Calculated properties

YMnGeO5 (P-1), Al_{Ge}, 1 of 4 replaced; DFT-r2SCAN; calculated widest gap near the Fermi level 0.722 eV; calculated gap between filled and empty levels 0.722 eV
MgCuAs (P3m1), (11-20) surface, 6.2 Å film; DFT-PBEsol; ionization energy 4.77 eV
HfTi3Ge2Si6 (C2), V_{Ge}^{0} (10-fold site), 36 atoms/cell; HSEsol; density of states within about 0.4 eV of the Fermi level 0.329 states/eV per atom
GdVO4, (100) thin film, ca. 7 Å thick; DFT-HSE06; calculated band gap 4.61 eV
Pb4Se3Te (P2_1/m), (001) slab, 10.1 Å thick layer; DFT-PBEsol; electron affinity 3.88 eV
InAu7Ge2 (I4/mmm), (100) slab, 4.3 Å thick layer; DFT-PBEsol (remark: doubtful: the cells may differ in a second way, such as a distortion that only some of them made, so their differences needn't come from the stated change); work function 4.55 eV
Mg2Zn3S5 (I-4m2), (100) slab, 7.7 Å thick layer; rVV10 (remark: doubtful: it includes the strain energy of another functional's geometry); surface energy 0.66 J/m2
rhombohedral BiAlO3 (R3c), Cr substituting for Bi, 1 in 8; DFT-PBEsol; substitution energy 0.01 eV